Calculated properties

formula & system & method & remark & desorption energy of the etch product [eV] \\
\hline
surface site with coordination number 5 on α-AlF$_3$(01$\bar{1}$2) & reaction Al(py)* + 3 F* → Al vacancy + AlF3(py)(g) (py = pyridine) at a top Al atom (originally bonded to 5 F), 1.92 nm² slab cell & r²SCAN+rVV10 & not checked against measurements & 5.95 \\
(100)-oriented HfF$_4$ surface & reaction Hf(CH3)3* + F* → Hf vacancy + HfF(CH3)3(g) at a top Hf atom (originally bonded to 6 F), 1.52 nm² slab cell & rev-vdW-DF2//r²SCAN+rVV10 & not checked against measurements & 1.82 \\
β-ZrF4(100) & reaction Zr(NH2)2* + 2 F* → Zr vacancy + ZrF2(NH2)2(g) at a top Zr atom (originally bonded to 6 F), 1.54 nm² cell & ωB97M-V//r²SCAN+rVV10 & not checked against measurements; a state may be metastable & 4.21 \\
chlorinated m-HfO$_2$($\bar{1}$11) with 9.2 Cl/nm² & reaction Hf(CH3)4* → Hf vacancy + Hf(CH3)4(g) at a top Hf atom (originally bonded to 4 O and 3 Cl), 1.31 nm² slab cell & RPBE//r²SCAN+rVV10 & not checked against measurements; includes the strain of a crowded layer; may include a rearrangement of the surface & -0.54 \\
fluorinated (10$\bar{1}$0)-oriented wurtzite ZnO, fluorine areal density 11.9×10¹⁴ cm⁻² & reaction ZnH* + F* → Zn vacancy + ZnHF(g) at a top Zn atom (originally bonded to 4 F and 1 O), 1.34 nm² slab cell & r²SCAN+rVV10 & not checked against measurements; a state may be metastable; the surface is metastable, as it has a lower form & 1.92 \\
(10$\bar{1}$4)-oriented NiCl$_2$ surface & reaction Ni(C2H5)2* → Ni vacancy + Ni(C2H5)2(g) at a top Ni atom (originally bonded to 5 Cl), 1.44 nm² slab cell & rev-vdW-DF2//r²SCAN+rVV10 & not checked against measurements; includes a rearrangement of the surface; its electronic state is in doubt & 2.05 \\
Ru(0001) with an adatom & reaction Ru(acac)* → Ru(acac)(g) at the added Ru atom (originally bonded to 3 Ru), 1.57 nm² cell & r²SCAN+rVV10 & not checked against measurements; another spin state is close in energy; its electronic state is in doubt & 5.34 \\
HfF$_4$(100) with an extra HfF$_4$ formula unit & reaction Hf(Me2amd)* + 3 F* → HfF3(Me2amd)(g) (Me2amd = N,N'-dimethylacetamidinate) at the added Hf atom (originally bonded to 6 F), 1.52 nm² slab cell & r²SCAN+rVV10 & not checked against measurements & 2.92 \\
bare α-Al2O3(0001) & reaction AlCl3(NH3)2* + 3 H* (on O) → Al vacancy holding 3 H + AlCl3(NH3)2(g) at a top Al atom (originally bonded to 3 O), 1.37 nm² cell & RPBE//r²SCAN+rVV10 & not checked against measurements; a state may be metastable & 1.72 \\
F-terminated β-Ga$_2$O$_3$(010) (11.6 F/nm²) & reaction Ga* + 3 F* → Ga vacancy + GaF3(g) at a top Ga atom (originally bonded to 3 F and 2 O), 1.37 nm² slab cell & RPBE//r²SCAN+rVV10 & not checked against measurements; the surface is metastable, as it has a lower form & 2.21 \\
LaF3(0001) & reaction La(NMe2)* + 2 F* → La vacancy + LaF2(NMe2)(g) at a top La atom (originally bonded to 9 F), 1.33 nm² cell & ωB97M-V//r²SCAN+rVV10 & not checked against measurements & 6.28 \\
fluorinated bixbyite In$_2$O$_3$(111) with 3.4 F/nm² & reaction In(NH3)* + 3 F* → In vacancy + InF3(NH3)(g) at a top In atom (originally bonded to 3 O and 3 F), 1.78 nm² slab cell & r²SCAN+rVV10 & not checked against measurements; a state may be metastable & 5.95 \\
pristine MgO(100) surface & reaction MgCl2(TMEDA)* + 2 H* (on O) → Mg vacancy holding 2 H + MgCl2(TMEDA)(g) (TMEDA = tetramethylethylenediamine) at a top Mg atom (originally bonded to 5 O), 1.41 nm² slab cell & r²SCAN+rVV10 & not checked against measurements; a state may be metastable & 2.04 \\
(10$\bar{1}$4)-oriented CoCl$_2$ surface & reaction Co(py)* + 2 Cl* → Co vacancy + CoCl2(py)(g) (py = pyridine) at a top Co atom (originally bonded to 5 Cl), 1.49 nm² slab cell & RPBE//r²SCAN+rVV10 & not checked against measurements & 0.41 \\
m-ZrO$_2$($\bar{1}$11) fluorinated to 18.0 F per nm² & reaction Zr(OCH3)2* + 2 F* → Zr vacancy + ZrF2(OCH3)2(g) at a top Zr atom (originally bonded to already come out onto the surface, 6.4 Å from its site, and has 6 F), rebuilt surface structure, A$_{cell}$ = 1.33 nm² & rev-vdW-DF2//r²SCAN+rVV10 & not checked against measurements; includes a rearrangement of the surface; the surface has many rebuilt forms, and lower ones may exist; the surface is metastable, as it has a lower form & 2.34 \\
(10$\bar{1}$4)-oriented MgCl$_2$ surface & reaction Mg(CF3COO)2* → Mg vacancy + Mg(CF3COO)2(g) at a top Mg atom (originally bonded to 5 Cl), 1.56 nm² slab cell & r²SCAN+rVV10 & not checked against measurements & 3.27 \\